Computed values

Task: estimate the r²SCAN result for the (11-20) AuMn2N surface in R-3m (8.6 Å film).
Answer: density of states within about 0.2 eV of the Fermi level 0.507 states/eV per atom, spin polarisation near the Fermi level -24.24 % and largest spin moment on one atom 3.443 μB

Q: What does HSE06 give for Re replacing Al (ReAl) in B2 AlRu in Pm-3m (1 in 16)?
A: The substitution energy is 0.29 eV.

Q: What does r²SCAN give for neutral antisite Nb on the Ni sublattice (NbNi) in Nb6NiRh in Pm-3 (32-atom cell)?
A: The mean outward shift of the defect site's first shell of neighbours is 0.039 Å and the largest shift of a host atom is 0.040 Å.

Task: estimate the r2SCAN+D3(BJ) result for a neutral H interstitial in Sr2Ag3In6 in P31m (33-atom cell).
Answer: density of states within about 0.4 eV of the Fermi level 0.375 states/eV per atom

Task: estimate the r²SCAN result for RhRu3Y4 in P4/mmm.
Answer: density of states within about 0.4 eV of the Fermi level 0.627 states/eV per atom

Q: What does HSE06 give for a neutral Ta vacancy (VTa) (site 1 of 3) in C3Nb2Ta3Ti in P3m1 (36-atom cell, from the pure elements) (remark: doubtful: it includes the strain energy of another functional's geometry)?
A: The formation energy is 6.63 eV.

Q: What does r2SCAN+rVV10 give for a 2D slab of Bi2GeS4 in R-3m (2 layers)?
A: The calculated band gap is 1.04 eV.

Q: What does PET-OMAD-S (machine-learned potential) give for Ag3CuGe2S6 in P1?
A: The formation energy is -0.26 eV/atom.

Q: What does r2SCAN+D3(BJ) give for neutral antisite Zn on the Ir sublattice (ZnIr) in IrPdSnZn in I-4m2 (32-atom cell, from the pure elements)?
A: The formation energy is 1.28 eV.

Task: estimate the LDA result for the (110) AlCrFeHf surface in F-43m (8.6 Å film).
Answer: work function 4.26 eV

Task: estimate the r2SCAN+SOC result for a neutral Hf vacancy (VHf) in HfSi6TaZr in P2 (36-atom cell, from the pure elements) (remark: doubtful: it includes the strain energy of another functional's geometry).
Answer: formation energy 4.48 eV

Q: What does vdW-DF-cx give for the (001) AgPdSc surface in Cmcm (10.7 Å film)?
A: The work function is 3.63 eV.

Q: What does r²SCAN give for HfMoAs in P31m?
A: The lattice constant a is 7.087 Å and the lattice constant c is 3.475 Å.

Task: estimate the PBEsol result for Li2Na2NpO5 in Cm.
Answer: magnetic moment 0.10 μB/atom

Task: estimate the SOGGA result for FeNb2S6 in C2/m (remark: doubtful: it includes the strain energy of another functional's geometry).
Answer: formation energy -0.84 eV/atom

Task: estimate the v2-sregTM result for I substituting for Se (site 4 of 4) in HfZrS2Se2 in P3m1 (1 in 16) (remark: doubtful: the moment doesn't fit the electron count, so bands are partly filled on this k-mesh).
Answer: net spin moment of the cell 0.699 μB and largest spin moment on one atom 0.052 μB